We ran RPBE on hcp Ru asymmetric 70° GB (10 $\bar{6}$ $\bar{4}$ 1)/(8 $\bar{6}$ $\bar{2}$ $\bar{9}$) with interstitial N (stability rank 67 (of 130 sites, from the most stable down) by ML interatomic potential, 0.99 solute atoms per nm² of area) (remark: not checked against measurements) and found that its segregation energy relative to the most stable bulk Ru site (negative = bound) is -0.60 eV.